First-principles data

Task: estimate the r2SCAN+D3(BJ) result for the (100) surface of Mg3RuC4 (Immm) (8.5 Å film).
Answer: density of electronic states g(E) within roughly 0.2 eV on either side of the Fermi level 0.301 states/eV per atom

Task: estimate the r2SCAN result for a sheet of AlGa3TeSeS2.
Answer: in-plane ⟨Y2D⟩ 76.98 N/m and ΔE_mix vs. isostructural 2D Ga4TeSeS2 and 2D Al4TeSeS2 -30.39 meV per atom

Q: What does PBE give for Si5C7 (P1)?
A: The hole effective mass mh* harmonically averaged over directions is 0.358 m0, the Voigt–Reuss–Hill shear modulus is 155.1 GPa, the Hill-averaged Young's modulus is 365.4 GPa, the largest normal-mode wavenumber at the simulation cell's Brillouin-zone center is 997.3 cm^-1, the mixing energy relative to Si and C in the P43212 structure is 116 meV per atom and the νH is 0.178.

Experiment gives the (001) surface of MgO (Fm-3m) a surface energy of 1.2 J/m² ((001) face, extrapolated to 0 K, cleavage or contact angle).
Task: estimate the PBEsol result for rock-salt MgO (001) (12.6 Å film).
Answer: surface energy σ 1.03 J/m2

Task: estimate the PBE result for a neutral Ga vacancy in ScGa2Al3N6 (C2/m) (36-atom cell).
Answer: calculated largest spacing between adjacent energy levels near the Fermi level 2.960 eV and calculated occupied-unoccupied gap 0.000 eV

Task: estimate the PBE result for orthorhombic AuSn2Sb2 (Aea2) (remark: doubtful: it includes the strain energy of another functional's geometry).
Answer: formation energy 0.08 eV per atom

Q: What does PBE give for O substituting for N in BaCa2NSb (P4/mmm) (25% O)?
A: The unit cell dimension a is 4.974 Å, the average nearest-neighbor distance at the 6-coordinate dopant site is 2.614 Å and the relative change in mean atomic volume is -0.727 %.

Task: estimate the PBEsol result for the (001) surface of ScAlO3 perovskite (Pnma) (9.9 Å film).
Answer: ionization potential 6.39 eV